At the PBEsol + Boltzmann transport with a constant relaxation time level, Ta4Pd3Te16 (C2/m, #12) (r2SCAN structure, axes b < c < a) (remark: the same calculation in r2SCAN missed its lab check on Hall coefficients for a constant mean free path; without dispersion, so weakly bound layers or chains may lie too far apart; the mean Hall coefficient's sign depends on the scattering that is assumed; may not be converged; so anisotropic that a polycrystal's value can lie far from the mean) shows a 295 K ordinary Hall coeff. (low field, avg. over directions, − for electrons, + for holes) of -1.21 ×10⁻¹⁰ m³/C.